Relaxed structures from a DFT study of interstitial Ru at the 90° Shockley partial in Si (Fd-3m)

They can include metastable forms and reference structures, such as a clean host or a free molecule. Learned potentials proposed many of the starting structures, and made any amorphous part.

The defect in the dipole's cell (RuSi576, charge +1, net moment 1 μB), relaxed in r2SCAN:
577
Lattice="18.8602 -18.9094 0.0129 21.0645 18.9094 -0.0214 0 0 15.3992" pbc="T T T"
Si 19.643 -16.147 0.024
Si 21.83 -15.348 0.023
Si 15.079 -12.98 0.019
Si 21.736 -12.993 0.015
Si 17.3 -12.192 0.02
Si 23.92 -12.169 0.012
Si 10.551 -9.859 0.021
Si 17.265 -9.828 0.014
Si 23.888 -9.83 0.006
Si 19.49 -9.048 0.011
Si 19.519 -6.688 0.01
Si 28.309 -5.979 0.005
Si 8.259 -5.882 0.012
Si 15.07 -5.893 0.006
Si 21.747 -5.9 0.005
Si 28.32 -3.651 0.013
Si 34.779 -3.618 -0.005
Si 8.184 -3.509 0.001
Si 15.166 -3.527 0.004
Si 21.849 -3.541 0.004
Si 3.679 -2.756 0.025
Si 17.44 -2.754 0.003
Si 17.738 -0.405 0.011
Si 1.09 0.401 0.038
Si 20.26 2.749 0.003
Si 7.34 2.79 0.003
Si 34.021 2.751 0.013
Si 13.744 2.894 0.015
Si 29.341 3.422 0.05
Si 22.51 3.545 0.003
Si 15.954 3.604 0.005
Si 36.237 3.568 0.009
Si 29.37 5.826 0.024
Si 16.017 5.939 0.006
Si 22.618 5.904 0.002
Si 31.614 6.648 0.006
Si 18.226 6.712 0.002
Si 24.862 6.679 0.006
Si 24.893 9.046 0.004
Si 18.249 9.058 0.004
Si 13.851 9.8 0.012
Si 27.128 9.829 0.015
Si 20.456 9.852 0
Si 13.84 12.13 0.014
Si 20.422 12.207 0
Si 27.103 12.205 0.004
Si 16.017 12.952 -0.005
Si 22.63 12.997 -0.001
Si 22.535 15.356 0
Si 18.086 16.143 0.003
Si 30.515 -2.93 0.055
Si 3.353 -0.397 0.087
Si 7.631 0.428 0.075
Si 30.817 -0.614 0.22
Si 13.347 0.613 0.262
Si 11.135 0.617 1.256
Si 11.718 -3.422 1.807
Si 33.574 -0.512 1.833
Si 10.578 2.867 1.76
Si 18.532 -15.338 1.95
Si 18.428 -12.981 1.943
Si 25.023 -12.961 1.923
Si 13.906 -12.246 1.945
Si 20.635 -12.194 1.939
Si 13.896 -9.855 1.933
Si 20.598 -9.839 1.934
Si 27.18 -9.826 1.904
Si 16.136 -9.056 1.941
Si 29.401 -9.112 1.924
Si 9.431 -9.037 1.945
Si 22.806 -9.042 1.933
Si 29.369 -6.792 1.927
Si 16.166 -6.681 1.941
Si 22.831 -6.692 1.93
Si 9.435 -6.633 1.932
Si 18.414 -5.904 1.936
Si 25.046 -5.912 1.92
Si 11.686 -5.821 1.871
Si 25.13 -3.559 1.921
Si 18.516 -3.541 1.937
Si 27.347 -2.793 1.941
Si 14.055 -2.699 1.907
Si 20.767 -2.749 1.926
Si 21.046 -0.398 1.908
Si 27.659 -0.444 1.885
Si 23.321 0.391 1.856
Si 37.718 0.415 1.928
Si 23.623 2.74 1.913
Si 4.077 2.761 1.938
Si 16.967 2.756 1.934
Si 32.756 3.391 1.945
Si 19.193 3.548 1.93
Si 25.918 3.489 1.91
Si 6.228 3.607 1.907
Si 12.712 3.729 1.92
Si 32.73 5.808 1.93
Si 19.297 5.903 1.927
Si 25.991 5.867 1.918
Si 12.735 6.036 1.928
Si 14.951 6.734 1.931
Si 21.521 6.699 1.926
Si 8.342 6.762 1.861
Si 28.269 9.03 1.937
Si 14.957 9.061 1.94
Si 21.556 9.059 1.927
Si 17.154 9.849 1.928
Si 23.78 9.848 1.926
Si 17.119 12.193 1.929
Si 23.755 12.212 1.926
Si 19.31 12.993 1.926
Si 25.979 13.01 1.928
Si 19.206 15.345 1.922
Si 21.394 16.147 1.922
Si 21.087 18.507 1.932
Si 16.33 -16.134 1.95
Si 31.601 -6.133 2.004
Si 31.578 -3.846 2.001
Si 4.833 -3.534 1.953
Si 33.791 -2.842 1.969
Si 7.057 -2.705 1.959
Si 14.528 -0.372 2.008
Si 4.482 0.415 2.007
Si 16.745 0.402 1.958
Si 30.427 2.598 2.015
Si 28.253 6.629 1.957
Ru 31.536 -1.582 2.084
Si 6.794 -0.339 2.11
Si 29.89 0.271 2.4
Si 11.233 -0.341 3.463
Si 9.469 3.681 3.695
Si 26.091 -9.067 3.837
Si 12.777 -9.027 3.849
Si 26.093 -6.737 3.846
Si 12.791 -6.628 3.826
Si 21.844 -3.548 3.847
Si 24.07 -2.759 3.843
Si 10.657 -2.647 3.755
Si 24.298 -0.407 3.813
Si 26.521 0.366 3.763
Si 34.421 0.399 3.813
Si 13.685 2.782 3.825
Si 22.523 3.542 3.838
Si 22.629 5.906 3.844
Si 9.45 6.005 3.763
Si 24.876 6.684 3.839
Si 18.238 9.04 3.85
Si 24.91 9.061 3.844
Si 27.146 12.254 3.848
Si 22.62 12.988 3.849
Si 22.518 15.344 3.846
Si 19.651 -16.141 3.876
Si 21.837 -15.339 3.874
Si 15.079 -12.991 3.866
Si 21.737 -12.988 3.865
Si 17.301 -12.2 3.866
Si 23.929 -12.192 3.858
Si 10.548 -9.866 3.865
Si 17.267 -9.838 3.861
Si 23.891 -9.848 3.854
Si 19.491 -9.054 3.859
Si 19.52 -6.696 3.856
Si 28.309 -6.027 3.855
Si 15.053 -5.867 3.864
Si 21.744 -5.903 3.853
Si 8.321 -5.801 3.866
Si 28.321 -3.717 3.851
Si 34.818 -3.623 3.908
Si 15.125 -3.49 3.869
Si 8.309 -3.387 3.857
Si 3.654 -2.764 3.868
Si 17.419 -2.741 3.863
Si 3.337 -0.404 3.876
Si 17.72 -0.392 3.917
Si 36.673 -0.407 3.851
Si 1.106 0.409 3.857
Si 13.43 0.426 3.9
Si 19.991 0.399 3.865
Si 20.271 2.75 3.85
Si 26.992 2.693 3.867
Si 34.018 2.742 3.857
Si 7.295 2.892 3.858
Si 15.902 3.553 3.854
Si 36.237 3.558 3.85
Si 29.364 5.809 3.902
Si 15.995 5.904 3.856
Si 31.611 6.639 3.858
Si 18.208 6.69 3.85
Si 11.643 6.767 3.85
Si 11.637 9.086 3.858
Si 13.858 9.799 3.875
Si 20.446 9.84 3.851
Si 27.15 9.861 3.853
Si 13.86 12.122 3.928
Si 20.414 12.197 3.851
Si 16.033 12.949 3.872
Si 18.114 16.143 3.855
Si 30.432 -2.803 4.036
Si 29.336 3.399 3.954
Si 7.703 0.602 4.127
Si 29.84 -0.604 4.653
Si 9.907 0.607 5.125
Si 27.623 -0.598 5.571
Si 10.446 2.85 5.628
Si 11.708 -3.432 5.74
Si 33.437 -0.426 5.747
Si 8.358 6.747 5.713
Si 16.316 -16.145 5.803
Si 18.521 -15.347 5.803
Si 18.42 -12.99 5.795
Si 25.024 -12.944 5.796
Si 13.946 -12.196 5.789
Si 20.628 -12.203 5.792
Si 13.917 -9.822 5.774
Si 20.588 -9.848 5.787
Si 27.194 -9.829 5.757
Si 22.796 -9.059 5.779
Si 29.399 -9.066 5.79
Si 9.429 -9.044 5.79
Si 16.152 -9.042 5.784
Si 16.18 -6.676 5.778
Si 22.813 -6.713 5.779
Si 29.396 -6.743 5.797
Si 9.432 -6.643 5.787
Si 31.596 -5.993 5.834
Si 18.424 -5.902 5.779
Si 25.022 -5.944 5.772
Si 11.68 -5.829 5.764
Si 25.076 -3.61 5.775
Si 4.817 -3.55 5.784
Si 18.528 -3.545 5.776
Si 27.282 -2.894 5.764
Si 33.714 -2.786 5.8
Si 7.026 -2.707 5.774
Si 14.016 -2.694 5.817
Si 20.777 -2.749 5.774
Si 21.057 -0.4 5.781
Si 4.318 0.409 5.83
Si 16.587 0.407 5.842
Si 23.293 0.406 5.757
Si 37.76 0.411 5.764
Si 16.955 2.749 5.78
Si 4.081 2.774 5.787
Si 23.598 2.754 5.772
Si 19.189 3.541 5.772
Si 25.872 3.528 5.769
Si 32.866 3.528 5.8
Si 6.238 3.63 5.802
Si 12.659 3.581 5.753
Si 12.704 5.925 5.76
Si 19.296 5.9 5.774
Si 25.973 5.894 5.773
Si 32.788 5.897 5.783
Si 14.917 6.689 5.782
Si 21.523 6.69 5.77
Si 28.231 6.659 5.797
Si 14.942 9.027 5.798
Si 28.259 9.047 5.781
Si 21.555 9.05 5.773
Si 17.148 9.812 5.779
Si 23.78 9.835 5.771
Si 17.129 12.152 5.784
Si 23.75 12.2 5.771
Si 19.312 12.986 5.779
Si 25.971 12.996 5.771
Si 19.222 15.342 5.779
Si 21.41 16.147 5.778
Si 21.144 18.513 5.776
Si 31.589 -3.668 5.868
Si 6.526 -0.373 5.887
Si 14.265 -0.333 5.945
Si 30.643 2.692 5.88
Si 31.255 0.394 6.192
Si 9.813 -0.373 7.31
Si 10.407 -2.68 7.598
Si 24.405 -0.406 7.643
Si 26.702 0.35 7.552
Si 34.521 0.374 7.643
Si 9.466 3.675 7.587
Si 9.442 5.997 7.639
Si 19.65 -16.146 7.729
Si 21.836 -15.344 7.725
Si 15.075 -12.989 7.72
Si 21.742 -12.988 7.716
Si 17.297 -12.197 7.721
Si 23.926 -12.16 7.713
Si 10.548 -9.857 7.719
Si 17.263 -9.832 7.714
Si 23.899 -9.819 7.706
Si 12.785 -9.047 7.7
Si 19.488 -9.049 7.711
Si 26.106 -9.039 7.682
Si 12.813 -6.662 7.676
Si 19.516 -6.69 7.71
Si 26.124 -6.699 7.694
Si 8.258 -5.881 7.71
Si 15.069 -5.893 7.705
Si 21.743 -5.901 7.704
Si 28.336 -5.931 7.714
Si 28.382 -3.585 7.717
Si 34.815 -3.631 7.697
Si 8.183 -3.508 7.701
Si 15.166 -3.527 7.703
Si 21.842 -3.542 7.704
Si 3.682 -2.757 7.727
Si 17.439 -2.754 7.701
Si 24.073 -2.751 7.695
Si 17.737 -0.405 7.709
Si 36.732 -0.408 7.689
Si 19.975 0.4 7.689
Si 20.258 2.75 7.701
Si 27.011 2.703 7.663
Si 34.022 2.712 7.724
Si 7.341 2.79 7.703
Si 13.746 2.893 7.714
Si 29.324 3.441 7.729
Si 22.508 3.546 7.699
Si 15.955 3.602 7.704
Si 36.232 3.556 7.714
Si 29.359 5.837 7.714
Si 16.019 5.936 7.705
Si 22.617 5.905 7.7
Si 11.647 6.737 7.678
Si 18.228 6.709 7.702
Si 24.861 6.679 7.701
Si 31.607 6.653 7.702
Si 24.892 9.047 7.701
Si 11.644 9.059 7.684
Si 18.251 9.055 7.708
Si 13.848 9.824 7.716
Si 20.458 9.848 7.7
Si 27.127 9.831 7.707
Si 13.829 12.158 7.744
Si 20.425 12.203 7.703
Si 27.102 12.206 7.7
Si 16.022 12.943 7.693
Si 22.633 12.994 7.701
Si 22.539 15.352 7.703
Si 18.11 16.137 7.699
Si 30.598 -2.852 7.829
Si 3.363 -0.397 7.798
Si 1.105 0.402 7.759
Si 7.63 0.428 7.775
Si 13.349 0.612 7.961
Si 31.146 -0.612 8.352
Si 11.136 0.616 8.954
Si 33.334 -0.604 9.396
Si 11.719 -3.421 9.506
Si 10.58 2.866 9.459
Si 18.425 -12.985 9.642
Si 25.025 -12.96 9.623
Si 13.898 -12.249 9.641
Si 20.632 -12.196 9.638
Si 13.893 -9.857 9.631
Si 20.597 -9.84 9.633
Si 27.185 -9.823 9.602
Si 16.133 -9.059 9.64
Si 29.403 -9.101 9.619
Si 9.429 -9.032 9.643
Si 22.804 -9.042 9.632
Si 29.397 -6.782 9.621
Si 16.164 -6.683 9.641
Si 22.829 -6.692 9.628
Si 9.434 -6.63 9.631
Si 18.411 -5.905 9.636
Si 25.043 -5.911 9.618
Si 11.686 -5.819 9.57
Si 25.13 -3.559 9.618
Si 18.512 -3.542 9.638
Si 33.747 -2.895 9.636
Si 27.345 -2.787 9.64
Si 14.056 -2.699 9.607
Si 20.76 -2.75 9.626
Si 21.029 -0.397 9.615
Si 27.573 -0.428 9.561
Si 23.293 0.397 9.568
Si 37.706 0.407 9.641
Si 23.612 2.745 9.615
Si 4.08 2.761 9.639
Si 16.969 2.755 9.634
Si 32.731 3.393 9.631
Si 19.195 3.547 9.631
Si 25.904 3.5 9.611
Si 6.23 3.608 9.607
Si 12.713 3.728 9.618
Si 32.721 5.809 9.622
Si 19.299 5.902 9.629
Si 25.984 5.876 9.619
Si 12.736 6.035 9.626
Si 28.243 6.646 9.647
Si 14.951 6.735 9.628
Si 21.523 6.698 9.627
Si 8.343 6.765 9.559
Si 28.264 9.041 9.632
Si 14.956 9.062 9.635
Si 21.557 9.058 9.628
Si 17.153 9.849 9.63
Si 23.782 9.845 9.627
Si 17.118 12.193 9.632
Si 23.756 12.21 9.628
Si 19.31 12.99 9.627
Si 25.98 13.007 9.629
Si 19.212 15.34 9.625
Si 21.397 16.144 9.626
Si 21.081 18.503 9.644
Si 16.329 -16.142 9.651
Si 18.53 -15.341 9.651
Si 31.59 -6.021 9.704
Si 4.833 -3.536 9.655
Si 7.057 -2.706 9.66
Si 14.531 -0.372 9.708
Si 4.489 0.415 9.714
Si 16.749 0.401 9.659
Si 30.377 2.657 9.709
Si 31.578 -3.699 9.755
Si 6.798 -0.339 9.813
Si 29.767 0.353 9.943
Si 11.234 -0.341 11.162
Si 34.242 0.344 11.412
Si 9.47 3.68 11.394
Si 26.086 -9.074 11.533
Si 12.777 -9.024 11.547
Si 26.085 -6.747 11.541
Si 12.792 -6.625 11.525
Si 28.3 -6.048 11.538
Si 28.32 -3.742 11.543
Si 21.84 -3.55 11.545
Si 24.064 -2.758 11.537
Si 10.658 -2.647 11.455
Si 24.284 -0.403 11.519
Si 36.561 -0.416 11.514
Si 26.502 0.373 11.469
Si 33.987 2.715 11.532
Si 13.686 2.783 11.525
Si 22.522 3.543 11.545
Si 36.214 3.538 11.542
Si 22.629 5.906 11.548
Si 9.45 6.004 11.46
Si 24.875 6.686 11.545
Si 11.643 6.767 11.546
Si 11.638 9.085 11.549
Si 24.911 9.062 11.548
Si 18.105 16.147 11.549
Si 19.65 -16.145 11.576
Si 21.835 -15.341 11.574
Si 15.066 -13.004 11.561
Si 21.735 -12.991 11.564
Si 17.29 -12.21 11.564
Si 23.927 -12.196 11.557
Si 10.547 -9.859 11.562
Si 23.887 -9.853 11.552
Si 17.262 -9.845 11.56
Si 19.487 -9.059 11.557
Si 19.517 -6.699 11.554
Si 15.054 -5.866 11.564
Si 21.741 -5.905 11.551
Si 8.322 -5.802 11.567
Si 34.814 -3.609 11.587
Si 15.125 -3.49 11.569
Si 8.31 -3.387 11.557
Si 3.653 -2.767 11.571
Si 17.418 -2.741 11.565
Si 3.336 -0.406 11.579
Si 17.72 -0.392 11.623
Si 1.103 0.405 11.561
Si 13.431 0.426 11.6
Si 19.989 0.399 11.576
Si 20.271 2.75 11.554
Si 26.975 2.704 11.568
Si 7.297 2.891 11.558
Si 29.301 3.46 11.637
Si 15.903 3.552 11.553
Si 29.35 5.849 11.598
Si 15.995 5.903 11.553
Si 31.607 6.649 11.551
Si 18.208 6.69 11.551
Si 18.237 9.041 11.551
Si 13.857 9.803 11.566
Si 20.445 9.84 11.553
Si 27.15 9.86 11.556
Si 13.844 12.123 11.588
Si 20.412 12.196 11.553
Si 27.147 12.253 11.55
Si 16.016 12.957 11.566
Si 22.62 12.986 11.551
Si 22.516 15.342 11.551
Si 30.458 -2.884 11.675
Si 7.708 0.602 11.828
Si 29.863 -0.636 12.103
Si 9.91 0.607 12.826
Si 27.694 -0.624 13.203
Si 10.447 2.851 13.328
Si 11.708 -3.432 13.44
Si 27.283 -2.907 13.446
Si 37.694 0.399 13.43
Si 8.356 6.742 13.41
Si 16.302 -16.149 13.494
Si 18.511 -15.352 13.498
Si 18.414 -12.994 13.492
Si 25.022 -12.948 13.495
Si 13.948 -12.192 13.485
Si 20.623 -12.207 13.489
Si 20.585 -9.852 13.485
Si 13.918 -9.819 13.471
Si 27.189 -9.837 13.453
Si 22.792 -9.062 13.476
Si 29.395 -9.078 13.483
Si 9.43 -9.045 13.492
Si 16.154 -9.041 13.482
Si 29.386 -6.759 13.484
Si 16.181 -6.675 13.478
Si 22.809 -6.716 13.476
Si 9.434 -6.644 13.488
Si 31.593 -6.026 13.513
Si 18.425 -5.902 13.479
Si 25.019 -5.949 13.466
Si 11.68 -5.829 13.464
Si 31.575 -3.708 13.538
Si 4.818 -3.551 13.485
Si 25.074 -3.613 13.464
Si 18.53 -3.544 13.477
Si 33.684 -2.794 13.486
Si 7.027 -2.708 13.474
Si 14.016 -2.693 13.518
Si 20.78 -2.749 13.475
Si 21.066 -0.4 13.49
Si 33.388 -0.433 13.459
Si 4.321 0.408 13.527
Si 16.586 0.409 13.544
Si 23.308 0.404 13.473
Si 4.081 2.772 13.486
Si 16.954 2.75 13.482
Si 23.601 2.754 13.478
Si 30.617 2.775 13.539
Si 19.188 3.542 13.475
Si 25.875 3.528 13.479
Si 32.866 3.544 13.479
Si 6.237 3.628 13.501
Si 12.66 3.582 13.452
Si 12.704 5.927 13.458
Si 19.295 5.9 13.475
Si 25.974 5.894 13.479
Si 32.788 5.91 13.473
Si 14.918 6.687 13.478
Si 21.523 6.691 13.473
Si 28.231 6.663 13.51
Si 14.942 9.025 13.485
Si 28.26 9.05 13.489
Si 21.555 9.051 13.474
Si 17.143 9.82 13.478
Si 23.78 9.836 13.474
Si 17.119 12.164 13.476
Si 23.75 12.2 13.472
Si 19.304 12.991 13.477
Si 25.971 12.994 13.473
Si 19.206 15.349 13.48
Si 21.398 16.148 13.478
Si 21.101 18.511 13.459
Si 6.529 -0.374 13.586
Si 14.263 -0.332 13.646
Si 31.186 0.474 13.627
Si 9.814 -0.373 15.011
Si 26.803 0.325 15.239
Si 10.407 -2.68 15.298
Si 24.466 -0.413 15.337
Si 34.494 0.421 15.324
Si 9.465 3.674 15.287
Si 9.44 5.996 15.338
Si 26.094 -9.059 15.379
Si 12.787 -9.047 15.4
Si 12.814 -6.663 15.376
Si 26.1 -6.726 15.392
Si 24.085 -2.752 15.391
Si 36.706 -0.402 15.385
Si 19.976 0.4 15.391
Si 27.032 2.688 15.362
Si 11.645 6.735 15.379
Si 11.639 9.056 15.382
